Within r²SCAN+rVV10 shifted to the HSE06 gap, C4H3CuI2N2 (space group P212121, orthorhombic) is found to have a refractive index at long wavelengths of 2.03, an electronic permittivity of 4.13, a refractive index at 589 nm of 2.16, a birefringence at long wavelengths of 0.326, a birefringence at 589 nm of 0.424 and an onset of direct absorption at 1 per μm of 2.42 eV. Ac2MnInO6 (space group C2/m, monoclinic) was studied in r²SCAN+U shifted to the HSE06 gap, where its refractive index at long wavelengths equals 2.11, its electronic permittivity equals 4.45, its refractive index at 589 nm equals 2.18, its birefringence at long wavelengths equals 0.103, its birefringence at 589 nm equals 0.110 and its onset of direct absorption at 1 per μm equals 2.91 eV.